Computed values

Q: What does DFT-r2SCAN give for Na3Mg2P5O16 (P2/c) (at 300 K)?
A: The frequency ω at which the normalized cumulative κL of 100 nm grains reaches 50% is 64 1/cm and the frequency ω at which the normalized cumulative κL of 100 nm grains reaches 90% is 310 1/cm.

Q: What does r2SCAN and r2SCAN+rVV10 give for Sb2O2(SO4) (P21212, no. 18)?
A: The wavenumber of the highest-lying longitudinal polar phonon is 1187 1/cm.

Task: estimate the r2SCAN+rVV10 result for Ag2CdSnS4 (Pm, no. 6).
Answer: average phonon frequency of the Ag atoms 67 1/cm, average phonon frequency of the Cd atoms 96 1/cm, average phonon frequency of the Sn atoms 133 1/cm and average phonon frequency of the S atoms 240 1/cm

Q: What does r2SCAN+U give for ordered W0.5Mo0.5F3 (R-3, no. 148) (at T = 300 K)?
A: The κ_lat is 6.8 W/mK, the isotopically pure lattice thermal conductivity is 6.8 W/mK, the lattice thermal conductivity at a crystallite size of 100 nm is 5.2 W/mK, the lattice thermal diffusivity αL is 2.8 mm²/s, the isochoric volumetric heat capacity is 2.45 MJ/(m³ K) and the anharmonic phonon linewidth as a percentage of phonon frequency (weighted by heat capacity) is 3.4.

Task: estimate the DFT-r2SCAN result for ordered Sc0.25Ga0.75N (Cm, no. 8) (at T = 600 K).
Answer: phonon frequency at which cumulative κ_lat reaches 50% of the total 106 1/cm and phonon frequency at which cumulative κ_lat reaches 90% of the total 199 1/cm

Task: estimate the DFT-r2SCAN result for PdAsS (P213, no. 198).
Answer: upper limit of the phonon spectrum 341 1/cm, ⟨ωph⟩ 192 1/cm, Debye temp. (from avg. phonon frequency) 368 K, largest phonon band gap 52 1/cm, E_ZPE 35.7 meV atom⁻¹ and constant-volume specific heat (Cv, 298 K) 0.324 J g⁻¹ K⁻¹

Task: estimate the HSE06 + spin-orbit coupling result for n-type conduction in Ba2CaSnSe4 (P2/m, no. 10).
Answer: Seebeck coefficient S at T = 900 K and doping concentration 1e+18 cm⁻³ -662 μV/K, Seebeck coefficient S at T = 900 K and doping concentration 1e+19 cm⁻³ -464 μV/K, Seebeck coefficient S at T = 900 K and doping concentration 1e+20 cm⁻³ -271 μV/K and Seebeck coefficient S at T = 900 K and doping concentration 1e+21 cm⁻³ -108 μV/K

Q: What does HSE06 + spin-orbit coupling give for n-type conduction in tungsten sulfide selenide (P-3m1, no. 164)?
A: The Seebeck coefficient S at T = 900 K and doping concentration 1e+18 cm⁻³ is -543 μV/K, the Seebeck coefficient S at T = 900 K and doping concentration 1e+19 cm⁻³ is -401 μV/K, the Seebeck coefficient S at T = 900 K and doping concentration 1e+20 cm⁻³ is -208 μV/K and the Seebeck coefficient S at T = 900 K and doping concentration 1e+21 cm⁻³ is -80 μV/K.

Task: estimate the r2SCAN+U+rVV10 result for MnCl2·2H2O (C2/m).
Answer: net spin moment 0.0 μB/atom

Q: What does DFT-r2SCAN give for LaGaTeO6 (P-31c, no. 163) (at T = 600 K)?
A: The cubic anharmonic force as a percentage of the harmonic force at classical thermal displacements is 18, the percent 4-phonon contribution to τ⁻¹ of heat-carrying phonons is 8 and the coherence contribution to lattice thermal conductivity in percent is 13.

Task: estimate the r2SCAN + spin-orbit coupling result for Ta2PtSe7 (C2/m, no. 12) (remark: The undoped crystal's own electrons and holes change the coefficient by 10 μV/K or more up to 10²⁰ per cm³ at 300 K, up to 10²¹ at 600 K and up to 10²¹ at 900 K, and the second set's often at heavier doping and lower temperature too. Those values, of which some even have their sign reversed, hang on the overlap, and on giving electrons and holes the same relaxation time. r2SCAN can close a real gap. HSE06 gives these bands no gap).
Answer: carrier concentration n = p in the undoped material at 300 K 2.7e+20 cm^-3, carrier concentration n = p in the undoped material at 600 K 2.9e+20 cm^-3 and carrier concentration n = p in the undoped material at 900 K 3.4e+20 cm^-3

Q: What does DFT-r2SCAN give for CaScAlSiO6 (C2) (remark: signs depend on the cell's orientation)?
A: The piezoelectric constant e34 is 0.07 C m⁻² and the piezoelectric constant e36 is -0.08 C m⁻².

Task: estimate the DFT-r2SCAN result for tricalcium tungstate (R-3, no. 148).
Answer: Fröhlich coupling constant α for electrons 3.68, polaronic binding energy of a conduction electron 298 meV, electron-polaron mass m_pol 4.6 m_0 and averaged LO-phonon energy ELO 77 meV

Q: What does r2SCAN+U and PBEsol+U give for MnTiVSe4 (Cm, no. 8)?
A: The position of the strongest infrared absorption band is 159 1/cm, the intensity of the strongest IR band is 525 km/mol, the total integrated IR intensity is 2967 km/mol and the wavenumber of the highest-lying longitudinal polar phonon is 315 1/cm.

Q: What does DFT-r2SCAN give for K2PtS2 (Immm, no. 71) (at T = 300 K)?
A: The median heat-carrier speed in the least thermally conductive direction is 1.4 km s⁻¹ and the median phonon lifetime (heat-carrying modes, minimum-κ direction) is 13 ps.

Task: estimate the DFT-r2SCAN result for YSnF7 (P21/c, no. 14).
Answer: wavenumber of the highest-lying longitudinal polar phonon 652 1/cm

Q: What does r2SCAN+U and HSE06 give for CaCoSnO4 (Imma)?
A: The ε_inf is 3.52, the ε_ionic is 6.06, the index of refraction is 1.88, the n_max − n_min is 0.071, the sub-bandgap reflectance is 0.093 and the αe is 10.1 Å³ per formula unit.

Q: What does r2SCAN+U give for CrVO4-type vanadium(III) orthophosphate?
A: The slope of ω(P) for the highest-energy phonon is 3.6 cm-1/GPa, the mode Grüneisen parameter γ of the highest optical phonon is 0.35, the lowest mode Grüneisen parameter γi, excluding modes below 50 cm-1 is -0.04 and the bulk modulus (K) is 109 GPa.

Task: estimate the DFT-r2SCAN result for ordered CuIn0.5Al0.5SeS (P1, no. 1) (remark: signs depend on the cell's orientation).
Answer: Pockels coefficient r62 -0.39 pm/V, Pockels coefficient r32 0.37 pm/V, Pockels coefficient r12 0.33 pm/V, Pockels coefficient r61 0.28 pm/V, Pockels coefficient r21 -0.22 pm/V and Pockels coefficient r33 -0.15 pm/V

Task: estimate the HSE06 + spin-orbit coupling result for holes in KPd2O3 (R-3m).
Answer: maximum power factor divided by relaxation time at 300 K 6.8 ×10¹⁰ W/(m K² s), maximum power factor divided by relaxation time at 600 K 13 ×10¹⁰ W/(m K² s) and maximum power factor divided by relaxation time at 900 K 23 ×10¹⁰ W/(m K² s)

Task: estimate the r2SCAN+U result for Cu2NiSnO4 (P2/m, no. 10) (at T = 300 K).
Answer: cubic anharmonic force as a percentage of the harmonic force at classical thermal displacements 17, percent 4-phonon contribution to τ⁻¹ of heat-carrying phonons 17 and coherence contribution to lattice thermal conductivity in percent 1

Task: estimate the DFT-r2SCAN result for Hf3Pd4Bi2Sb2 (I-42m, no. 121) (remark: without LO-TO splitting).
Answer: highest optical phonon frequency at Γ 197 1/cm

Q: What does DFT-r2SCAN give for Sr2TaN3 (C2/c, no. 15) (at T = 600 K)?
A: The frequency ω at which the normalized cumulative κL of 100 nm grains reaches 50% is 56 1/cm and the frequency ω at which the normalized cumulative κL of 100 nm grains reaches 90% is 272 1/cm.

Q: What does r2SCAN+U and HSE06 give for MnHf(SO4)3 (R3c, no. 161)?
A: The C11 is 89.9 GPa, the C12 is 38.8 GPa, the C13 is 75.2 GPa, the C33 is 110 GPa, the C44 is 50.8 GPa and the C14 is -14.9 GPa.

Task: estimate the DFT-r2SCAN result for La2SeSF2 (P4mm, no. 99) (at T = 300 K).
Answer: cubic anharmonic force as a percentage of the harmonic force at classical thermal displacements 15, percent 4-phonon contribution to τ⁻¹ of heat-carrying phonons 5 and coherence contribution to lattice thermal conductivity in percent 5

Q: What does DFT-HSE06 give for electrons in beta-GeSe2 (P21/c)?
A: The maximum power factor divided by relaxation time at 300 K is 6.9 ×10¹⁰ W/(m K² s), the maximum power factor divided by relaxation time at 600 K is 11 ×10¹⁰ W/(m K² s) and the maximum power factor divided by relaxation time at 900 K is 13 ×10¹⁰ W/(m K² s).

Task: estimate the r2SCAN + spin-orbit coupling result for p-type conduction in BaCa2V2O8 (R-3, no. 148) (remark: The holes are so heavy that they may hop rather than move in bands, which the calculation assumes).
Answer: Seebeck coefficient S at T = 600 K and doping concentration 1e+18 cm⁻³ 873 μV/K, Seebeck coefficient S at T = 600 K and doping concentration 1e+19 cm⁻³ 675 μV/K, Seebeck coefficient S at T = 600 K and doping concentration 1e+20 cm⁻³ 476 μV/K and Seebeck coefficient S at T = 600 K and doping concentration 1e+21 cm⁻³ 278 μV/K

Q: What does r2SCAN+U give for CaCoGe2O6 (C2/c, no. 15)?
A: The constant-volume specific heat (Cv, 298 K) is 0.548 J g⁻¹ K⁻¹.

Task: estimate the DFT-HSE06 result for AuBS2 (C2/c, no. 15).
Answer: ε_inf 5.28, index of refraction 2.30, n_max − n_min 0.548, sub-bandgap reflectance 0.155 and αe 11.6 Å³ per formula unit

Q: What does r2SCAN + spin-orbit coupling give for n-type conduction in Ba2MgSeO6 (Fm-3m, no. 225)?
A: The Seebeck coefficient S at T = 600 K and doping concentration 1e+18 cm⁻³ is -447 μV/K, the Seebeck coefficient S at T = 600 K and doping concentration 1e+19 cm⁻³ is -254 μV/K and the Seebeck coefficient S at T = 600 K and doping concentration 1e+20 cm⁻³ is -95 μV/K.

Q: What does r2SCAN+U give for LiFe(AsO4)(OH) (P-1, no. 2)?
A: The formation energy from the elements is -1.7 eV/atom.

Task: estimate the r2SCAN + spin-orbit coupling result for CdGaPS (R3m, no. 160).
Answer: Seebeck coefficient α at 900 K without doping -546 μV/K